Computed values

pristine Cu(111), reaction HfCp2Me2 → HfC11H13* + CH3* (HfCp2Me2 = bis(cyclopentadienyl)dimethylhafnium) at a full inhibitor layer of aniline (bound by aniline → C6H6N* + ½ H2; 5.4 per nm²), 1.48 nm² supercell, gas pressure 10 Pa by transition-state theory on rev-vdW-DF2//r²SCAN+rVV10 (remark: not checked against measurements; a surface atom is drawn up, over an unknown barrier; from a constrained structure, not a true saddle; the final products' energy is unknown; the top may be a constrained point on the way into the layer; with estimated vibrations) -> log10 of the net turnover frequency in s⁻¹ at 150 °C, neglecting competing reactions -47.8, log10 of the net turnover frequency in s⁻¹ at 250 °C, neglecting competing reactions -39.1, log10 of the net turnover frequency in s⁻¹ at 350 °C, neglecting competing reactions -33.1
pristine W(110), reaction WOCl4 → WOCl4* (between the inhibitors) at a full inhibitor layer of butanethiol (bound by BuSH → C4H9S* + ½ H2; 6.1 per nm²), less one molecule per cell,, cell footprint 1.48 nm² by rev-vdW-DF2//r²SCAN+rVV10 (remark: not checked against measurements; a lower path may exist; its electronic state is in doubt; the adsorbed precursor is ionized, so this holds only at about one per cell; the inhibitors move aside, over an unknown barrier; the reference layer relaxed to a lower form; the top may be a constrained point on the way into the layer) -> activation energy E_a referenced to the adsorbed state 0.17 eV
pristine Ru(0001), RuO4 adsorbed on a full inhibitor layer of benzenethiol (bound by PhSH → C6H5S* + ½ H2; 1.9 per nm²), less one molecule per cell,, cell footprint 1.57 nm² by rev-vdW-DF2//r²SCAN+rVV10 (remark: not checked against measurements) -> molecular adsorption energy, E(surface + molecule) − E(surface) − E(molecule) -4.04 eV
clean TiN(100), Mo(CO)6 adsorbed on a full inhibitor layer of trimethoxy(propyl)silane (bound by Si(nPr)(OMe)3 → SiC5H13O2* + CH3O*; 1.7 per nm²), less one molecule per cell,, cell footprint 1.78 nm² by transition-state theory on optB88-vdW//r²SCAN+rVV10 (remark: not checked against measurements; the adsorbed precursor has a lower state, perhaps behind a barrier; with estimated vibrations) -> Arrhenius activation energy for molecular desorption (250 °C) 1.16 eV, lg(k_des/s⁻¹), molecular desorption, T = 150 °C 5.1, lg(k_des/s⁻¹), molecular desorption, T = 250 °C 7.8, lg(k_des/s⁻¹), molecular desorption, T = 350 °C 9.5
amorphous HfO2 with 6.7 F per nm², bis(cyclopentadienyl)ruthenium adsorbed, 1.19 nm² cell by transition-state theory on rev-vdW-DF2//r²SCAN+rVV10 (remark: not checked against measurements; one patch of a glass that a learned potential made; the slab has a lower form) -> Arrhenius activation energy for molecular desorption (250 °C) 0.74 eV, lg(k_des/s⁻¹), molecular desorption, T = 150 °C 7.9, lg(k_des/s⁻¹), molecular desorption, T = 250 °C 9.6, lg(k_des/s⁻¹), molecular desorption, T = 350 °C 10.8, lg(k_des/s⁻¹), molecular desorption, T = 450 °C 11.6
dried non-crystalline SiO2 featuring exposed, strained Si sites and free OH groups at an areal density of 1.4 nm⁻², reaction O-H* + Hf(MeCp)2Me(OMe) → O-Hf(MeCp)2Me* + MeOH (Hf(MeCp)2Me(OMe) = methoxo(methyl)bis(methylcyclopentadienyl)hafnium), 1.45 nm² supercell, gas pressure 10 Pa by transition-state theory on optB88-vdW//r²SCAN+rVV10 (remark: r2SCAN+rVV10 missed its lab check on sticking probabilities; one patch of a glass that a learned potential made; the slab has a lower form; with estimated vibrations) -> log10 of the rate constant from the adsorbed state in s⁻¹ at 250 °C 0.5
pristine Mo(110), reaction MoF6 → MoF5* + F* at a full inhibitor layer of acetic acid (bound by AcOH → C2H3O* + O* + ½ H2; 3.9 per nm²), 1.54 nm² supercell, gas pressure 10 Pa by transition-state theory on optB88-vdW//r²SCAN+rVV10 (remark: not checked against measurements; from a constrained structure, not a true saddle; other bonds change too; the adsorbed precursor is ionized, so this holds only at about one per cell; the product can fall back, so it assumes a further step that takes 1 s; with estimated vibrations) -> log10 of the net turnover frequency in s⁻¹ at 250 °C, neglecting competing reactions 3.8, log10 of the net turnover frequency in s⁻¹ at 400 °C, neglecting competing reactions 0.4, log10 of the net turnover frequency in s⁻¹ at 550 °C, neglecting competing reactions -1.9
bare cubic TaN(100), distorted, reaction Ru(C6H6)(chd) → C12H13Ru* + H* (by C-H scission, on the surface's metal atoms; Ru(C6H6)(chd) = (benzene)(1,3-cyclohexadiene)ruthenium), cell footprint 1.54 nm² by optB88-vdW//r²SCAN+rVV10 (remark: not checked against measurements; a structure isn't fully relaxed; its electronic state is in doubt; the ideal slab's distortion is peculiar to this cell) -> reaction energy to the adsorbed products, relative to the separated reactants -2.12 eV
H-passivated Ge(100)-2×1 with each dimer atom bonded to one H, reaction Ge-H* + MoF6 → Ge-F* + MoHF5, cell footprint 1.28 nm² by r²SCAN+rVV10 (remark: this method missed its lab check on barriers; a higher saddle may lie on the way; an electron probably moves on adsorption; the path was followed in a higher electronic state) -> activation energy E_a referenced to the adsorbed state 0.98 eV
OH-terminated amorphous Al2O3 (7.2 OH nm⁻²), MoCl5 adsorbed on a full inhibitor layer of benzoic acid (bound by PhCOOH + OH* → C7H5O2* + H2O; 4.5 per nm²), cell footprint 1.11 nm² by rev-vdW-DF2//r²SCAN+rVV10 (remark: not checked against measurements; one patch of a glass that a learned potential made; the slab has a lower form) -> molecular adsorption energy, E(surface + molecule) − E(surface) − E(molecule) -0.49 eV